{"formula": "regular arsenic-arsenic bond near the interface of Al2O3 with the arsenic-terminated (001) face of GaAs", "case": "1.5 Å into the GaAs from interface 2, the lower As-terminated (001) face of GaAs against Al2O3, total charge +1, reaction: among the atoms of As-H-As, a step that breaks As-H, As-As and O-Al and forms As-As, As-Al and O-H", "xc": "r2SCAN", "remark": "one path at one site in one model; a more direct path may be much lower; an end point may not be fully relaxed; more than one step, with one saddle converged; not checked against measurements", "forward activation energy [eV]": 2.41}
{"formula": "hydroxylated (010) surface of β-Ga2O3 with OH densities of 5.8 nm⁻² (terminal) and 5.8 nm⁻² (bridging)", "case": "Ga atom (in C2H6GaO3; bonded to O and C, and to 2 O of the surface) of the adsorbed product of the step O-GaMe2* + O3 → O-GaMe(OOOMe)* (earlier: GaMe3 binds at O-H and loses Me as CH4), at a coverage of 0.73/nm²", "xc": "PBEsol ΔSCF on r2SCAN+rVV10 geometries", "remark": "not checked against measurements; the product may have lower forms", "Ga 2p3/2 XPS chemical shift vs. Ga bonded to 3 C in gas-phase TMGa [eV]": -0.35}
{"formula": "V-doped Ge (Fd-3m, 3.4×10²⁰ cm⁻³, 0.781 at.% substitutional V)", "case": "regularly spaced neutral dopants, constrained to the pristine r2SCAN cell, no SO coupling, CBM assigned to the L point", "xc": "TASK on r2SCAN geometries", "remark": "not checked against measurements", "average energy of the majority-spin V d-derived valence-band level, referenced to the valence band maximum [eV]": -0.62, "bottom of the majority-spin V d level in the valence band (above the valence band edge) [eV]": -0.81, "maximum energy of the majority-spin V d level in the valence band, relative to the valence band maximum [eV]": -0.48, "V d level filling (majority spin, valence band) [%]": 100, "share on V of the majority-spin V d level in the valence band [%]": 60}
{"formula": "H12Si108 model of a-Si:H with 10% H", "case": "reaction Si-H + CH3OH → Si-OCH3 + H2 of one molecule with one Si-H bond, at one 1.49 Å bond picked for a low product, with the attacked Si bonded to 1 H and 3 Si, and the leaving H to 1 Si, at the transition state", "xc": "r2SCAN+rVV10", "remark": "a learned potential made the glass", "magnitude of the imaginary frequency with all other glass atoms fixed [1/cm]": 1132, "Si–H distance for the scissile bond (attacked to departing atom) [Å]": 1.75, "separation between the Si under attack and the incoming molecule's O [Å]": 1.84, "r(O_mol···H_transferred) [Å]": 1.14, "distance of the transferred hydrogen atom from the leaving hydrogen atom [Å]": 1.13}
{"formula": "otherwise H-covered Ge(001)-2×1", "case": "reaction SiH3CH3(g) → SiH2CH3* + H* (dissociative adsorption; SiH2CH3 goes to the Ge atom and H to the Sn atom) at the two atoms of one dimer (bare Ge and bare Sn), 2.56 nm² cell", "xc": "HSE06-D3(BJ)//r2SCAN+rVV10 with a ωB97M-V cluster correction", "remark": "not checked against measurements", "binding energy before reaction (negative if bound) [eV]": -0.58, "reaction energy from separated reactants to product [eV]": -1.53}
{"formula": "2H-MoTe2 (P63/mmc) with Hf on 4.17% of the Mo sites (5.4×10²⁰ cm⁻³)", "case": "bulk layered crystal, periodic array of neutral dopants, at the undoped r2SCAN+rVV10 lattice, site symmetry mm2, no spin-orbit coupling", "xc": "LAK on r2SCAN+rVV10 geometries", "remark": "not checked against measurements; another form is close in energy, and other methods may prefer it; one dopant per cell can't show mixed charge states", "number of mobile carriers per dopant in the bands of the host": 0.00}
{"formula": "reaction Ru(CH2CHCHCH2)(PhEt)* → Ru(CH2CHCHCH)(PhEt)* + H* on Ru(10-15) precovered with 11.8 H per nm²", "case": "1.69 nm² cell, PhEt: ethylbenzene", "xc": "optB88-vdW//rev-vdW-DF2", "remark": "the same calculation in rev-vdW-DF2 missed its lab check on clean surfaces' barriers; the barrier may be too low, as DFT didn't follow the whole path", "E_TS relative to the gas-phase reactant [eV]": -2.11}
{"formula": "Al3YN4", "sg": "Cm, monoclinic", "case": "Pd-for-Y substitution (Pd_Y), alloy with ordered site occupancies", "xc": "r2SCAN", "remark": "this charge state isn't settled", "Bader charge of the Pd atom in charge state +1 [e]": 0.76, "Bader charge of the Pd atom in charge state 0 [e]": 0.66}
{"formula": "CH adsorbed on the θ-phase CuAl2 (101) surface, Al/Cu-terminated", "case": "1.41 nm² of surface per periodic cell", "xc": "RPBE//rev-vdW-DF2", "remark": "not checked against measurements; the surface itself rearranges", "E_form per adsorbate (mean, 4.3 nm⁻², reference states CH4(g), H2(g)) [eV]": 2.01, "E_form per adsorbate (mean, 6.4 nm⁻², reference states CH4(g), H2(g)) [eV]": 2.00}
{"formula": "interstitial Li in amorphous NbN", "case": "largest-void insertion with ionic relaxation, mean of the per-site values", "xc": "RPBE on r2SCAN geometries", "remark": "not checked against measurements; a learned potential made the glass", "solution energy relative to bulk Li [eV]": -0.56}
{"formula": "wurtzite gallium nitride", "sg": "P6_3mc, hexagonal", "case": "Cd-for-Ga substitution paired with a Cd-for-Ga substitution (Cd_Ga–Cd_Ga), charge +1, spin 3/2, about C1 symmetry, nucleus: N with 2 Ga at 1.90 to 1.91 Å and 2 Cd at 2.14 to 2.17 Å, with the most spin", "xc": "PBEsol on HSE06 geometries", "isotropic hyperfine parameter A_iso of ¹⁴N [MHz]": 4.22, "nitrogen-14 anisotropic hyperfine parameter (A∥ − a)/2 [MHz]": 3.92, "¹⁴N nuclear quadrupole coupling constant [MHz]": 1.11, "net spin within the atom's Voronoi cell [electrons]": 0.440}
{"formula": "additional Cl atom in a-W36Si14N50", "case": "in one cell, at the highest saddle of the easiest endless path, with nearby atoms N 2.33, W 2.34, N 2.48, W 2.77, W 2.88 Å away, without zero-point energy", "xc": "r2SCAN", "remark": "not checked against measurements; a cell of the glass isn't fully settled; the settled glass's own saddles weren't calculated, which makes the barrier unsure; for H in metallic glasses such barriers are mostly above the measured ones; a learned potential made the glass", "permeation activation energy (per atom, referenced to gas-phase Cl2) [eV]": 3.35, "energy barrier to diffusion E_diff [eV]": 4.48}
{"formula": "a-InGaO (In:Ga = 1:1)", "case": "H atom (neighbours Ga at 1.58 Å (which has 3 O), In at 2.22 Å (5 O); nearest O at 2.78 and 2.81 Å) at an O vacancy holding two H (charge +2; as one H on metal and a hydroxyl; the missing O was bonded to 2 In and 1 Ga; nearest metals Ga at 1.8 Å, In at 2.3 Å, In at 2.9 Å, In at 3.7 Å and Ga at 3.7 Å)", "xc": "HSE06 on r2SCAN geometries", "remark": "such values missed their lab check, which had only other elements; a learned potential made the glass", "²H quadrupole coupling constant C_Q [MHz]": 0.077, "EFG tensor asymmetry": 0.15}
{"formula": "Ge(110):H (one H per top Ge atom) after 8.8 nm⁻² of the H is displaced by Br", "case": "simulation cell with a 1.36 nm² cross-section parallel to the surface", "xc": "r2SCAN+rVV10", "remark": "a rebuilt layer, which a real surface needn't reach", "Q_Bader (mean) of added Br bound to 1 Ge [e]": -0.42, "average Br–Ge distance for added Br with 1 bonded Ge neighbours [Å]": 2.313}
{"formula": "4H-silicon carbide", "case": "O interstitial paired with a B-for-Si substitution (O_i–B_Si), 4H polytype, charge 0, C1 but nearly Cs symmetry, local vibrational mode: the highest of 3, shared by the defect's O and B", "xc": "HSE06 at r2SCAN's lattice", "harmonic frequency [1/cm]": 1260}
{"formula": "monoclinic hafnium oxide", "sg": "P2_1/c, monoclinic", "case": "Sr-for-Hf substitution paired with a S-for-O substitution (Sr_Hf–S_O), charge +1, spin 1/2, on the O site with 3 Hf at a mean 2.08 Å, about C1 symmetry, nucleus: Hf with 6 O at 2.02 to 2.21 Å and 1 S at 2.49 Å, 2.49 Å from the atom with the most spin", "xc": "PBEsol on HSE06 geometries", "remark": "this charge is never the stable one; the isotropic part lacks core polarization", "isotropic component of the ¹⁷⁷Hf hyperfine tensor [MHz]": -9.23, "¹⁷⁷Hf anisotropic hyperfine parameter b (A∥ = a + 2b) [MHz]": -0.65}
{"formula": "bare β-Si3N4(0001)", "case": "surface N atom (bonded to 2 Si, and to 2 B of the adsorbate; 0.1 Å below the adsorbate-free surface's top heavy atom) beside reacted B2H6 (split into B2H5 (on N and Si) and H (on Si)), coverage 0.67 per nm²", "xc": "r2SCAN on r2SCAN+rVV10 geometries", "remark": "the surface is metastable, as it has a lower form; other products may be lower", "ground-state QTAIM charge of N [e]": -2.30, "final-state Bader charge of N, including the core-hole charge [e]": -1.75}
{"formula": "Nb at the Cu/TiN coincidence phase boundary with (111) planes facing each other and N-terminated TiN", "case": "areal solute density 1/0.66 nm⁻², commensurate 4:3 surface cells, θ = 30°, ε(TiN) = -2.4%, -2.4%", "xc": "r2SCAN", "remark": "not checked against measurements; an idealized interface, with no sites tried inside the TiN; may depend strongly on the coverage; the two sides sheared, so it depends on the coverage", "energy change on moving the solute from a substitutional site in bulk Cu to the most stable segregation site [eV]": -2.35}
{"formula": "α-cristobalite SiO2(101) with 4.9 single silanols per nm²", "case": "band of the rock of CH3 bonded to O (2 modes per cell) at the reacting site after the step O-H* + Hf(MeCp)2Me(OMe) → O-Hf(MeCp)Me(OMe)* + MeCpH, 1.6 nm² cell", "xc": "r2SCAN+rVV10", "remark": "not checked against measurements; the product may have lower forms", "infrared band strength per cell for out-of-plane polarisation [km/mol]": 3.5}
{"formula": "a-GaZnO (Ga:Zn = 1:5)", "case": "Zn atom (bonded to 4 O at 1.94 to 2.15 Å), pristine, quenched model 3", "xc": "r2SCAN", "remark": "such values missed their lab check; a learned potential made the glass", "⁶⁷Zn quadrupolar coupling constant C_Q [MHz]": 16.9, "EFG tensor asymmetry": 0.82}
{"formula": "m-ZrO2(-111), initially bare, θ(HCl) = 3.0 nm⁻²", "case": "simulation cell with a 1.33 nm² cross-section parallel to the surface", "xc": "r2SCAN+rVV10", "remark": "a rebuilt layer, which a real surface needn't reach; from a provisional projection", "initial-state average ICOHP of the back bonds to Zr left unbroken, for surface O that gains 1 added H neighbors [eV]": -6.47, "back-bond strength as mean ICOHP after modification, intact O–Zr bonds of surface O bonded to 1 added H [eV]": -4.00}
{"formula": "CHCHCHCHCHCO* → CHCHCHCHCH* + CO* on Rh(100)", "xc": "r2SCAN+rVV10//rev-vdW-DF2", "remark": "not checked against measurements", "ΔE of reaction with adsorbates at infinite separation [eV]": -0.42}
{"formula": "niobium nitride (NbN)", "sg": "P-6m2, hexagonal", "case": "Ag diffusing interstitially", "xc": "PBEsol on r2SCAN geometries", "remark": "not checked against measurements; a lower, disordered structure isn't counted", "activation energy for migration within the (001) plane [eV]": 1.47, "E_m (3D) [eV]": 2.16, "highest saddle-point energy along the Ag diffusion path relative to bulk Ag [eV]": 14.80}
{"formula": "Co(CF3)(CO)3(g) dissociating to Co(CO)3(g) and CF3(g)", "xc": "PBE0-D3(BJ)//ωB97X-D3(BJ)", "remark": "not checked against measurements; the double hybrid and the other functionals disagree; a ground state's spin is unsure", "bond dissociation energy at 0 K [eV]": 1.80}
{"formula": "aqueous conversion of [Hf(C6H4O2)2(OH)2]²⁻ (distorted octahedral, singlet, ligand bound by 4 phenolic O) to [Hf(C6H4O2)(C6H5O2)(OH)3]²⁻ (octahedral, singlet, ligand bound by 3 phenolic O, protonated at phenolic O)", "case": "balanced by liquid water; ligand, in any protonation state: catecholate", "xc": "ωB97M-V/SMD//B3LYP-D4 with no outer waters", "remark": "not checked against measurements", "ΔG°(25 °C) [kJ/mol]": 17.4}
{"formula": "F dopant at the O site of amorphous Ga-Zn-O with cation ratio Ga:Zn = 2:1", "case": "averaged over 5 sites with the defect anion coordinated by 1 Ga and 1 Zn, E_F at the CBM, referenced to ½F2 and ½O2", "xc": "HSE06", "remark": "a learned potential made the glass; not checked against measurements", "defect formation energy E^f[X^q] for q = -1 [eV]": 0.72}
{"formula": "cubic gallium arsenide", "case": "vacancy on the As sublattice paired with a C-for-As substitution (V_As–C_As), charge -1, spin 1/2, about C1 symmetry, nucleus: Ga with 4 As at 2.45 to 2.48 Å, 4.09 Å from the atom with the most spin", "xc": "HSE06", "remark": "this charge is never the stable one; the isotropic part lacks core polarization", "gallium-69 hyperfine parameter along the principal axis of weakest coupling [MHz]": 155, "intermediate-magnitude principal value of the ⁶⁹Ga hyperfine tensor [MHz]": 157, "⁶⁹Ga principal hyperfine coupling constant (largest in magnitude) [MHz]": 174}
{"formula": "amorphous mixed oxide of indium, gallium and zinc in the atomic proportions 5:1:6", "case": "O atom (bonded to 4 In at 2.02 to 2.58 Å), pristine, quenched model 6", "xc": "r2SCAN", "remark": "such values missed their lab check; a learned potential made the glass", "¹⁷O quadrupole coupling constant (C_Q) [MHz]": 3.51, "EFG tensor asymmetry": 0.56}
{"formula": "Sn in place of one Ru atom 4.2 Å below the Al/Ru-terminated RuAl(110) surface", "xc": "BEEF-vdW on rescaled rev-vdW-DF2 geometries", "remark": "the same calculation in rev-vdW-DF2 missed its lab check on pure metals", "substitution energy E_sub (Sn from solid α-Sn, Ru to solid Ru) [eV]": 1.48}
{"formula": "Si28B6P4O75 glass (a borophosphosilicate with Si, B and P in the atomic proportions 14:3:2)", "case": "reaction Si-O + HBr → Si-Br + H-O of one molecule with one Si-O bond, TS for attack on Si with 4 O ligands, at one bond of length 1.62 Å selected for a low transition state, leaving O attached to 2 Si at 137° relative to the bond", "xc": "r2SCAN+rVV10", "remark": "the glass is a bond-switching model", "Si–O distance for the scissile bond (attacked to departing atom) [Å]": 2.03, "separation between the Si under attack and the incoming molecule's Br [Å]": 2.35, "r(Br_mol···H_transferred) [Å]": 2.24, "interatomic distance between the departing O and the migrating H [Å]": 0.98}
{"formula": "Nb4N3", "sg": "I4/mmm, tetragonal", "case": "F interstitial (F_i), ground-state site, kick-out geometry with F on the N site, F neighbors: 6 Nb and 6 N, matrix N shifted off-lattice", "xc": "r2SCAN", "partial charge on fluorine from Bader analysis [e]": -0.89, "volume of the F atom's Bader basin [Å^3]": 9.6}
{"formula": "short-circuited stack of SrO-ended SrRuO3(001) bottom electrode, tetragonal P4mm BaTiO3 (001) film and SrO-ended SrVO3(001) top electrode", "case": "17 cation planes thick, ending in TiO2, cubic perovskite SrRuO3 and cubic perovskite SrVO3 strained to fit the film, abrupt single-domain model, polarized away from the top interface, reached by spontaneous reversal from the opposite polarity, at the interface that the polarization points toward", "xc": "r2SCAN+rVV10", "remark": "not checked against measurements", "areal number density of film Ti to electrode O contacts [per nm²]": 6.4, "d_min(Ti_film–O_electrode) [Å]": 1.82, "mean contact distance between the film's titanium and the electrode's oxygen atoms [Å]": 1.82, "areal number density of film O to electrode Sr contacts [per nm²]": 25.4, "d_min(O_film–Sr_electrode) [Å]": 2.83, "mean contact distance between the film's oxygen and the electrode's strontium atoms [Å]": 2.83}